First-principles data

Ru$_{5}$Nb (space group Cmmm), at the lattice parameters of NbNi$_{5}$
functional: DFT (r2SCAN)
density of states within about 0.2 eV of the Fermi energy: 0.764 states/eV per atom

distrontium stannate (space group P2$_{1}$/m)
functional: DFT-PBEsol
lowest zone-center optical phonon frequency (negative if imaginary): -69.97 cm-1
average high-frequency dielectric constant: 3.490
polarization-averaged long-wavelength refractive index: 1.868